## orthorhombic Hf0.5Zr0.5O2 between TiN(111) electrodes, Ti atom (bonded to 1 O at 2.01 Å and 6 N at 2.17 to 2.24 Å; bonded to the added O; 2.5 Å into the electrode from the electrode's outer plane that the polarization points away from) at interstitial O (2.6 Å into the electrode from the electrode's outer plane that the polarization points towards) in a stack
LAK ΔSCF on r2SCAN geometries results
remark: atoms' shifts narrowly missed their lab check; one small model of the interface; a lower structure may be missing; the stack's own moments are left out
Ti 2p binding energy shift with respect to the same atom without the defect: 0.31 eV

## monoclinic HfO2(001) between Ti3AlC(001) electrodes, Ti atom (bonded to 1 C at 2.13 Å, 4 Al at 2.68 to 3.00 Å and 1 Hf at 3.19 Å; 2.9 Å from the defect's centre; in the electrode's outer plane) at F on O's site (2.7 Å into the monoclinic HfO2(001) from the electrode's outer plane) in a stack
r2SCAN ΔSCF results
remark: atoms' shifts narrowly missed their lab check; one small model of the interface; atoms move off their sites; the stack's own moments are left out
Ti 2p binding energy shift with respect to the same atom without the defect: -0.29 eV

## HfZrO4 [Pc], La on Hf's site next to Ti on Hf's site, polar orthorhombic phase, Hf and Zr in alternate (001) planes, charge -1, atom: Ti with 7 O at 1.81 to 2.58 Å, part of the defect
PBEsol ΔSCF on r2SCAN geometries results
remark: such values missed their lab check, which had only other elements
Ti 2p XPS chemical shift vs. Ti on the Hf site (q = 0): -0.31 eV

## rutile (TiO2), aluminum–vacancy defect pair (AlTi–VO), charge +1, atom: Ti with 5 O at 1.77 to 1.97 Å, 2.2 Å from the defect
PBEsol ΔSCF on r2SCAN geometries results
remark: such values missed their lab check, which had only other elements
ΔEB(Ti 2p) relative to the perfect crystal: -0.25 eV

## TiN(001)/m-HfO2(010)/TiN(001) stack with 7.5 extra O atoms per nm², Ti atom (bonded to 1 O at 1.81 Å and 5 N at 2.04 to 2.21 Å; 2.7 Å from the defect's centre; in the electrode's outer plane) at H on O's site (2.0 Å into the monoclinic HfO2(010) from the electrode's outer plane) in a stack
r2SCAN ΔSCF results
remark: atoms' shifts narrowly missed their lab check; one small model of the interface; includes a wider rearrangement of the stack; atoms move off their sites
Ti 2p binding energy shift with respect to the same atom without the defect: 0.01 eV

## MgO [Fm-3m], sodium–titanium defect pair (NaMg–TiMg), charge +1, atom: Ti with 6 O at 1.93 to 2.04 Å, part of the defect
r2SCAN ΔSCF results
remark: such values missed their lab check, which had only other elements
Ti 2p XPS chemical shift vs. Ti on the Mg site (q = +2): -0.48 eV
initial-state contribution to the Ti 2p core-level shift relative to substitutional Ti on the Mg site in charge state +2: -0.51 eV
final-state screening term in ΔEB(Ti 2p) relative to Ti_Mg(q = +2): 0.03 eV